With HSE06 ΔSCF on r2SCAN+rVV10 geometries, we obtain for a surface Ga atom (bonded to 4 O; 2.0 Å below the surface's top heavy atom; one of 2 alike) of amorphous InGaZnO4 bearing 6.9 OH groups per square nanometer (remark: its lab check passed, but had no case like this; one small patch, and a learned potential made the glass; the surface is metastable, as it has a lower form) a Ga 2p3/2 core-level shift with respect to the substrate line of 0.19 eV. With PBEsol ΔSCF on r2SCAN+rVV10 geometries, we obtain for a surface Ga atom (bonded to 3 N, and to O of the adsorbate; level with the adsorbate-free surface's top heavy atom) beside reacted acetic acid (split into C2H3O2 (on Ga) and H (on N)) on bare GaN(10-10) (coverage 1.01 per nm²) (remark: its lab check passed, but had no case like this; other products may be lower) a Ga 2p3/2 core-level shift with respect to the substrate line of 0.28 eV.